DFT results

formula  space group  system  theory  remark  result
MgZn3Se4  P-43m  Ru on Mg's site, an ordered alloy, with the pure elements as reservoirs  HSE  a hybrid suits this metal reservoir poorly; not checked against measurements  midgap formation energy 3.80 eV; favoured charge state with the Fermi energy at the middle of the band gap 0.00 e; defect formation energy at the valence band maximum (q = +2) 2.25 eV; defect formation energy at the valence band maximum (q = +1) 2.82 eV; defect formation energy at the valence band maximum (q = 0) 3.80 eV; defect formation energy at the valence band maximum (q = -1) 5.78 eV
In(NH₂)F₂ + NH₃ → In(NH₂)₂F + HF (gas-phase protonolysis)  -  -  ωB97M-V//ωB97X-D3(BJ)  -  ΔrH(298 K) 41.7 kJ mol⁻¹; reaction Gibbs free energy (T = 100 °C, p = 1 bar) 43.9 kJ mol⁻¹; reaction Gibbs free energy (T = 200 °C, p = 1 bar) 44.1 kJ mol⁻¹; reaction Gibbs free energy (T = 300 °C, p = 1 bar) 44.1 kJ mol⁻¹; reaction Gibbs free energy (T = 400 °C, p = 1 bar) 43.8 kJ mol⁻¹
Si  -  vanadium interstitial defect adjacent to gold on a lattice site, charge -1, spin 3/2, about C3v symmetry, nucleus: Si with 4 Si at 2.35 to 2.36 Å, 6.09 Å from the atom with the most spin, mean of 6 alike  HSE  sensitive to the k-mesh; the isotropic part lacks core polarization  Si-29 contact hyperfine constant 3.00 MHz; anisotropic HF interaction constant b for ²⁹Si (defined by A∥ = a + 2b) 0.34 MHz
Fe_4 supported on β-Si₃N₄ (10-10) with 4.5 NH₂ per nm² and 4.5 NH per nm²  -  lowest form found, unreacted with the surface  r2SCAN+rVV10  this method missed its lab check; an atom lies within the surface; rests on an intact structure that is metastable against reacting with the surface  E/atom above the bulk metal 2.34 eV; Eb/n relative to isolated gas-phase atoms (positive = bound) 2.55 eV; reaction energy for dissociation into adsorbed fragments of 2 and 2 atoms 3.23 eV
first transition state in the aqueous cleavage of the Si-O bond of Si(CH2CH2CF3)(CH3)2-OSiH3 (a cluster model of a silylated oxide or low-k film) by HF  -  3 further explicit waters, etchant at 1 mol/L, associative path; at this point: Si-F forms and 2 H transfers  ωB97M-V/SMD//B3LYP-D4  -  Wiberg bond order between the central Si and the leaving O 0.49; IAO charge on the central Si atom 1.53 e; leaving O atom charge (IAO) -1.02 e; Si-F Wiberg bond order (forming bond) 0.29
GaN  -  Va_{Ga}-Cd_{Ga} pair, net spin 2 μB at charge 0 and 3 μB at charge -1, in a metastable form at charge 0  HISS  the same atoms are lower as another defect; may be a broken-symmetry spin state; the spin is unsure; such values missed their lab check  vertical optical emission energy, conduction band to defect, charge 0 before capture 1.85 eV; optical ionization energy (vertical) for electron detrapping from charge -1 3.20 eV; vertical emission energy for radiative capture of a hole by the defect in charge state -1 0.86 eV; vertical hole photoionization energy of the defect in charge state 0 2.21 eV
beta-Ga₂O₃  -  Li_{Ga}-Fe_{Ga} pair, charge 0, spin 5/2, on the Ga site with 4 O at a mean 1.84 Å and the Ga site with 6 O at a mean 2.00 Å, about C1 symmetry, nucleus: O with 1 Fe at 1.73 Å, 1 Ga at 1.87 Å and 1 Li at 1.96 Å, 1.73 Å from the atom with the most spin  PBEsol on HSE06 geometries  not a gapped ground state in this method  ¹⁷O isotropic hyperfine coupling constant -3.90 MHz; A_dip(¹⁷O) (A∥ = A_iso + 2A_dip) 5.59 MHz; eQV_zz/h at the ¹⁷O nucleus -5.00 MHz; spin-up minus spin-down electron count in the atom's Voronoi cell 0.260 electrons
polar orthorhombic (Pca21) ZrO₂ with Ga on 6.25% of the cation sites and compensating vacancies on 1.56% of the O sites  -  (111) film at +1% biaxial strain, one quasi-random Zr30Ga2O63 cell, uniform polarization reversal with oxygen crossing the cation planes, through Pbcm  HSE06 on r2SCAN+rVV10 geometries  not checked against measurements  polarization reversal barrier 168.6 meV per formula unit